| compound | case | theory | shortest Ru-C distance to the leaving ligand in the reactant [Å] | longest Ru-C distance to the leaving ligand in the reactant [Å] | total Wiberg-Mayer bond order to the leaving ligand | Bader charge on the leaving ligand in the reactant [e] | electronic dissociation energy to unrelaxed fragments [kJ/mol] |
|---|---|---|---|---|---|---|---|
| gas-phase reaction Ru(C6H6)(cod) → Ru(cod) + C6H6 | cod: 1,5-cyclooctadiene | PBE0-D3(BJ) | 2.185 | 2.249 | 1.70 | -0.17 | 285 |